Computed values

- orthorhombic Mg-Pt-Pd-Sn compound MgPtPdSn (Pmmm, orthorhombic): MACE-MPA-0 (machine-learned potential) lowest optical phonon at the zone centre (negative if imaginary) 51.92 cm⁻¹
- trigonal Pb2SnSSe2 (P-3m1, trigonal), +2% (10-10) biaxial strain, out-of-plane dimension fixed: BEEF-vdW energy relative to the unstrained cell 7.437 meV/atom, mean in-plane stress, positive in tension 1.980 GPa
- rhombohedral ordered Rb0.5K0.5Ba0.5Sr0.5I3 (R3, rhombohedral): MACE-MPA-0 (machine-learned potential) bulk modulus 13 GPa
- K4H2O2BrCl (Pm): vdW-DF-C09 electron effective mass 0.43 m_e